With SCAN+rVV10, we obtain for LaVO4 [I41/a] (at 1.5 GPa) a H − H(I41/amd) of -13.33 meV per atom.